First-principles data

RuAl in Pm-3m (in shear on (112) along [11-1], other stresses relaxed) was studied in r²SCAN (remark: run without spin, though a magnetic state lies lower at the highest stress), where its strain along the plane normal under 1.4% shear equals -0.1 %, its strain along the plane normal under 3.5% shear equals -0.2 %, its strain along the plane normal under 7% shear equals -0.2 %, its strain along the plane normal under 10.5% shear equals 0.1 %, its strain along the plane normal under 14% shear equals 0.7 % and its strain along the plane normal under 17.5% shear equals 1.7 %.
Within transition-state theory on rev-vdW-DF2//r²SCAN+rVV10, bis(ethylcyclopentadienyl)ruthenium adsorbed on a full inhibitor layer of octylphosphonic acid (bound by OctPO3H2 + OH* → PC8H18O3* + H2O; 0.7 per nm²) on SiOCH, modeled as methylated amorphous SiO2 with 2.8 Si-CH3 and 1.4 OH per nm² (in-plane cell area 1.45 nm²) (remark: not checked against measurements; one patch of a glass that a learned potential made; the slab may have a lower form; with estimated vibrations) is found to have an activation energy for molecular desorption from the Arrhenius equation at 250 °C of 0.71 eV, a log10[k_des,mol (s⁻¹)] at 150 °C of 9.8, a log10[k_des,mol (s⁻¹)] at 250 °C of 11.4 and a log10[k_des,mol (s⁻¹)] at 350 °C of 12.5.